DFT results

At the r2SCAN meta-GGA level, ordered Si1.5Ge0.5C in I-4m2 shows an E_form of 0.14 eV atom⁻¹. At the WC level, ordered TaW0.5Mo0.5N2 in P3m1 (remark: doubtful: it includes the strain energy of another functional's geometry) shows an E_form of -1.05 eV atom⁻¹. At the DFT (PBEsol) level, intermetallic Co2NiAl3 in C2/m shows an E_form of -0.44 eV atom⁻¹. According to HSE06 hybrid DFT, intermetallic Pd5PtAg2 in P2/m has an E_form of -0.05 eV atom⁻¹. At the HSE06 hybrid DFT level, ordered Pt4Sn0.5Ge0.5 in C2/m shows an E_form of -0.30 eV atom⁻¹. According to vdW-DF2, intermetallic Mn3Co in P6_3/mmc has an E_form of -0.04 eV atom⁻¹. At the optB88-vdW level, intermetallic YCuIn5 in P4/mmm shows an E_form of -0.21 eV atom⁻¹. At the r2SCAN+D3(BJ) level, Sn2S3Te in Pm shows an E_form of -0.44 eV atom⁻¹. At the DFT (PBEsol) level, scandium palladium silicide (ScPdSi) in Pnma shows an E_form of -1.04 eV atom⁻¹. According to HSE06 hybrid DFT, La6As2SbBi2P in C2/m has an E_form of -1.56 eV atom⁻¹. According to r2SCAN meta-GGA, zirconium tantalum aluminum carbide (ZrTaAlC) in P-3m1 has an E_form of -0.67 eV atom⁻¹. According to PET-OMat-S (machine-learned potential), intermetallic Zr3PtRh2Zn3 in P-62m has an E_form of -0.70 eV atom⁻¹. At the PET-OMat-S (machine-learned potential) level, Cu3Au-type TaIr3 shows an E_form of -0.69 eV atom⁻¹. According to HSE06 hybrid DFT, intermetallic Ti2NbCu6 in P6/mmm (remark: doubtful: it includes the strain energy of another functional's geometry) has an E_form of -0.01 eV atom⁻¹. At the r2SCAN meta-GGA level, YPdAl2 in Cmcm shows an E_form of -0.85 eV atom⁻¹. At the SCAN level, iron nickel silicide (FeNiSi2) in P4/mmm (remark: doubtful: it includes the strain energy of another functional's geometry) shows an E_form of -0.36 eV atom⁻¹. At the DFT-LDA level, ordered Ca2Ta0.5Nb0.5N3 in C2 (remark: doubtful: it includes the strain energy of another functional's geometry) shows an E_form of -1.54 eV atom⁻¹. At the PET-OMat-S (machine-learned potential) level, ordered AuGe0.5Si0.5S2 in Fmm2 shows an E_form of -0.18 eV atom⁻¹. According to DFT (PBEsol), Li2NbBiO6 in R-3 has an E_form of -1.92 eV atom⁻¹. According to HSE06 hybrid DFT, intermetallic TaNb6Au in Pm-3 has an E_form of -0.08 eV atom⁻¹. According to HSE06 hybrid DFT, calcium palladium bromide (CaPdBr5) in C2/c has an E_form of -1.17 eV atom⁻¹. According to DFT (PBEsol), intermetallic Sr2Ir3Cu in R-3m has an E_form of -0.17 eV atom⁻¹. According to optB86b-vdW, BeCuAgSnTe4 in I-4 has an E_form of -0.15 eV atom⁻¹. According to PET-OMAD-S (machine-learned potential), InGa2NAs2 in Imm2 has an E_form of -0.10 eV atom⁻¹.